First-principles data

Formula; Space group; Case; Theory; Remark; Result
Ga2InSrZn; Imm2; -; DFT-PBEsol; -; "density of states within about 0.2 eV of the Fermi level 0.289 states/eV per atom; shear modulus (Hill average) 30.48 GPa; Young's modulus (Hill average) 76.84 GPa; Drude plasma energy (mean over directions) 5.324 eV; resistivity times mean free path, ρλ (mean over directions) 16.33 10⁻¹⁶ Ω m²; Poisson's ratio (Hill average) 0.261"
AlRu2B2; P4/mbm; -; DFT-r2SCAN; -; density of states within about 0.2 eV of the Fermi level 0.395 states/eV per atom
AuHf4Ir; P4/mmm; -; TM; -; density of states within about 0.2 eV of the Fermi level 0.493 states/eV per atom
TaNb3Au2; Amm2; -; MS-PBEl; -; density of states within about 0.2 eV of the Fermi level 0.622 states/eV per atom
ScTi3N4; Cmmm; -; DFT (LDA); -; density of states within about 0.2 eV of the Fermi level 0.375 states/eV per atom
Al2GaN2Sb; Cm; -; DFT (LDA); -; density of states within about 0.2 eV of the Fermi level 0.167 states/eV per atom
Rh2Ti; Cmmm; +0.5% biaxial strain parallel to (001); DFT-r2SCAN; -; "density of states within about 0.2 eV of the Fermi level 0.653 states/eV per atom; energy relative to the unstrained cell 0.779 meV/atom; mean in-plane stress, positive in tension 1.633 GPa"
AgAlSn; F-43m; constrained to the PtAlSn lattice; DFT-HSE06; -; "density of states within about 0.2 eV of the Fermi level 0.230 states/eV per atom; mean Fermi velocity 12.69 10⁵ m/s"
Hf3ZrC2S2; P3m1; -; DFT-r2SCAN; -; density of states within about 0.2 eV of the Fermi level 0.188 states/eV per atom
AlNiRuTa; F-43m; -; rMS-RPBEl; doubtful: the average over energy may be far from the value at the Fermi level itself, and can even change the other way; density of states within about 0.2 eV of the Fermi level 0.801 states/eV per atom
GaInZn; P4/nmm; -; DFT-HSE06; -; density of states within about 0.2 eV of the Fermi level 0.368 states/eV per atom
GaSi2Y2; Immm; -; DFT-PBEsol; -; "density of states within about 0.2 eV of the Fermi level 0.495 states/eV per atom; shear modulus (Hill average) 54.61 GPa; Young's modulus (Hill average) 136.1 GPa; Drude plasma energy (mean over directions) 4.359 eV; resistivity times mean free path, ρλ (mean over directions) 15.36 10⁻¹⁶ Ω m²; Poisson's ratio (Hill average) 0.246"